First-principles data

According to vdW-DF2, Ti3V3Mo2WCo3 in Imm2 has a volume of 14.6 Å3/atom.

At the rev-vdW-DF2 level, SiTe (silicon monotelluride) in #36 (-1% biaxial strain parallel to (010)) (remark: without LO-TO splitting) shows a highest Γ-point phonon frequency of 504 cm^-1.